{"compound": "ZrCp(NMe2)3 adsorbed on bare Rh(111)", "system": "coverage 1.01 per nm², intact", "method": "rev-vdW-DF2", "shortest N_ads–Rh_surf bond distance [Å]": 2.15}